Simulation summary

Within PET-MAD-S 1.6 (machine-learned potential), trigonal Pd2In2Sn (P-3m1) is found to have a lowest optical phonon at the zone centre (negative if imaginary) of 74.33 cm⁻¹.